First-principles data

chalcopyrite CuAlSe2 in I-42d, neutral Se vacancy, 32-atom cell, from the pure elements / DFT-PBE / formation enthalpy: 3.1 eV
Ag, neutral Ag vacancy, 27-atom cell, chemical potentials of the pure elements / EAM (force field) / formation enthalpy: 1.0 eV [expt.: Ag (fcc, Fm-3m): vacancy formation energy = 1.11 eV]
ordered CdTe0.5Se0.5 in P-4m2, tetragonal / DFT-PBE / volumetric mass density: 5.438 g/cm^3 / average nearest-neighbor distance: 2.746 angstrom / average nearest-neighbor distance around Te (CN = 4): 2.840 angstrom / average nearest-neighbor distance around Se (CN = 4): 2.715 angstrom
Nb2S5 in C2, (100) surface, 7.8 Å film / PET-OMat-S (machine-learned potential) / γ_surf: 0.0 J/m²
(100)-oriented Ti5HfN6 surface in C2/m, monoclinic, 13.5 Å thick layer / DFT-r2SCAN (remark: doubtful: it includes the strain energy of another functional's geometry) / γ_surf: 2.9 J/m²
Ta2SiS2 in R-3m / DFT (LDA) / theoretical energy gap: 0.0 eV
RhRu in R-3m, rhombohedral / MACE-MPA-0 (machine-learned potential) / volume: 14 Å³/atom
AlCu2Ni in R-3m, rhombohedral / DFT-r2SCAN / electronic density of states near the Fermi level (within about 0.2 eV): 0.576 states/eV per atom / average Fermi velocity: 4.554 10⁵ m/s
GeCu2O4 in I-42m, (101) surface, 4.1 Å film / DFT-PBE / ionization energy: 7.0 eV
CuInSTe in I212121 / PET-OMat-S+D3(BJ) (machine-learned potential) / G_H: 19.37 GPa / E_VRH: 52.39 GPa
La7RuPdTe2 in Cm, Cl substituting for Te (7-fold site), 25% Cl / DFT-PBE / electronic density of states near the Fermi level (within about 0.4 eV): 1.008 states/eV per atom
MoW2SiGe5 in C2, monoclinic / PET-MAD-S 1.6 (machine-learned potential) / volume: 15 Å³/atom